{"formula": "ordered MgTe0.75S0.25", "sg": "P3m1", "xc": "r2SCAN+rVV10", "modulus of rigidity [GPa]": 14, "Young's modulus E [GPa]": 37}
{"formula": "NiGeO3", "sg": "R-3", "xc": "r2SCAN+U", "modulus of rigidity [GPa]": 106, "Young's modulus E [GPa]": 273}
{"formula": "Cu3In2GaO6", "sg": "P63/mcm", "xc": "r2SCAN+U", "modulus of rigidity [GPa]": 46, "Young's modulus E [GPa]": 124}
{"formula": "PbCaSe2", "sg": "P4/mmm", "xc": "r2SCAN+rVV10", "modulus of rigidity [GPa]": 31, "Young's modulus E [GPa]": 79}